Simulation summary

reaction Ru(tmm)(CO)3* → Ru(CO)3* + tmm* on Ru(10-15) precovered with 8.9 CO per nm², 1.69 nm² cell, tmm: trimethylenemethane / optB88-vdW//rev-vdW-DF2 (remark: the same calculation in rev-vdW-DF2 missed its lab check on clean surfaces' barriers; the saddle has no imaginary mode on a rigid slab; the clean surface's value is doubtful) / energy of the transition state less that on the clean surface, both relative to the gas 2.42 eV
N outdiffusion at Rh(211) (stepped surface), the most weakly bound atom of an adsorbed layer of 5.6 N atoms/nm² (4 per cell), with the others left on the surface, from its most stable site up to 2.15 Å deep to that on the surface / RPBE on rescaled rev-vdW-DF2 geometries (remark: not checked against measurements) / overall barrier (without zero-point energy) 0.21 eV
reaction Ir(MeCp)(chd)* → Ir(cyclo[C(CH2)CHCHCHCH])(chd)* + H* on Ir(111) precovered with 5.6 CO per nm², 1.61 nm² cell, chd: 1,3-cyclohexadiene / harmonic transition-state theory on r²SCAN+rVV10//rev-vdW-DF2 (remark: the same calculation in rev-vdW-DF2 missed its lab check on clean surfaces' barriers; includes a transfer of charge that depends on the cell, and is probably overstated; may be too fast, as any rise to the separated fragments isn't counted) / log10 of the forward rate constant in s⁻¹ (200 °C) 8.4 / log10 of the forward rate constant in s⁻¹ (300 °C) 9.1 / log10 of the forward rate constant in s⁻¹ (400 °C) 9.6
gas-phase dissociative ionization e⁻ + CrO2Et2 → Cr(O)Et2 + O⁺ + 2 e⁻ / PBE0-D3(BJ)//ωB97X-D3(BJ) (remark: not checked against measurements; the double hybrid and the other functionals disagree) / thermochemical threshold energy at 0 K 18.75 eV
the gas-phase ligand exchange WHF5 + AlH3 → WH2F4 + AlH2F / ωB97M-V//ωB97X-D3(BJ) (remark: not checked against measurements; one step's saddle wasn't found in DFT) / transition-state enthalpy at 298 K (relative to the separated reactants, singlet path, step 2 of 2) -153.7 kJ/mol
rhombohedral lanthanum aluminum oxide, Ru_i / HSE06 / distance from the Ru atom to its nearest neighbour, O (charge +4) 1.88 Å / distance from the Ru atom to its nearest neighbour, O (charge +3) 1.90 Å / distance from the Ru atom to its nearest neighbour, O (charge +2) 1.91 Å / distance from the Ru atom to its nearest neighbour, O (charge +1) 2.02 Å / distance from the Ru atom to its nearest neighbour, O (charge 0) 2.08 Å
a Si dangling bond (backed by two O and one Si) near the interface of SiO2 on Si(111), 1.4 Å into the amorphous SiO2 from interface 1, total charge 0, reaction: Si• + H2O → Si-OH + H / r²SCAN (remark: one path at one site in one model; the bonds that change differ from those named; the released atom ends up bonded, not free; an end point may not be fully relaxed; only one step of a longer route, starting from an intermediate; the reactants have a lower arrangement; only H's modes are counted; not checked against measurements) / zero-point correction to the forward barrier (with hydrogen) -0.211 eV / zero-point correction to the forward barrier (with deuterium) -0.149 eV / zero-point correction to the reverse barrier (with hydrogen) -0.114 eV / zero-point correction to the reverse barrier (with deuterium) -0.081 eV / zero-point correction to the reaction energy (with hydrogen) -0.097 eV / zero-point correction to the reaction energy (with deuterium) -0.069 eV
the gas-phase protolysis SiH(N(CH3)2)3 + PH3 → CH3N(CH3)Si(N(CH3)2)(PH2)N(CH3)CH3 + H2 / ωB97M-V//ωB97X-D3(BJ) (remark: this method missed its lab check on activation energies) / activation enthalpy at 298 K (from separated reactants, singlet path) 249.2 kJ/mol